First-principles data

Task: estimate the r2SCAN+rVV10 result for the band of the Si-H stretch of SiH bonded to three Si (one mode per cell) at the reacting site before the step H* + Cl* → HCl(g) (at neighbouring atoms of two dimers in one row (Si-H and Ge-Cl)) on (2×1)-reconstructed Si(001) with all other surface sites left bare (2.4 nm² per periodic cell).
Answer: mean length of the stretching bonds 1.489 Å and Cartesian force constant between the bond's two atoms (along the bond) 16.4 eV/Å²

Task: estimate the r2SCAN+rVV10 result for the band of the Si-O stretch of OH bonded to Si (mixed with the motion of the slab's own bonds; the lower in wavenumber of 2 such; one mode per cell) at the reacting site before the step O-H* + Si2Cl6 → O-Si(SiCl3)Cl2* + HCl (SiCl3 = trichlorosilyl) on amorphous SiO₂ with 4.1 OH/nm² (1.5 nm² per periodic cell) (remark: one small patch, and a learned potential made the glass).
Answer: mean length of the stretching bonds 1.633 Å and Cartesian force constant between the bond's two atoms (along the bond) 25.9 eV/Å²

Task: estimate the r2SCAN+rVV10 result for the band of the symmetric Si-C stretch of CH3 bonded to Si (mixed with the skeletal bend at Al bonded to six O; one mode per cell) at the reacting site after the step O-H* + SiMe3Cl → O-SiMe3* + HCl on hydroxyl-terminated α-Al₂O₃(0001) (15.3 μ-OH/nm²) (1.4 nm² per periodic cell) (remark: the product may have lower forms).
Answer: mean length of the stretching bonds 1.883 Å and Cartesian force constant between the bond's two atoms (along the bond) 13.7 eV/Å²

Q: What does r2SCAN+rVV10 give for the band of the O-H stretch of OH bonded to Hf (one mode per cell) at the reacting site before the step OH* + CF3COOH → O2CCF3* + H2O on hydroxylated m-HfO₂(1̄11) surface (OH coverage: 2.3 nm⁻² terminal, 2.3 nm⁻² bridging) (1.3 nm² per periodic cell)?
A: The mean length of the stretching bonds is 0.961 Å and the Cartesian force constant between the bond's two atoms (along the bond) is 49.7 eV/Å².

Q: What does DFT (PBEsol) give for the band of the Ge-H stretch of GeH bonded to three Ge (2 modes per cell) at the reacting site after the step AsH3(g) → AsH2* + H* (at two bonded surface atoms (bare Ge and bare Ge)) on Ge(110) covered with hydrogen except at the reacting site (1.4 nm² per periodic cell) (remark: the product may have lower forms)?
A: The mean length of the stretching bonds is 1.553 Å.

Q: What does rev-vdW-DF2 give for the band of the antisymmetric N-H stretch of NH2 bonded to Si (one mode per cell) at the reacting site after the step Mo(CO)6 → Mo(CO)5* + CO on (0001)-oriented β-Si₃N₄ with 6.0 NH₂ and 6.0 NH surface species per nm² (1.5 nm² per periodic cell) (remark: the product may have lower forms)?
A: The mean length of the stretching bonds is 1.022 Å.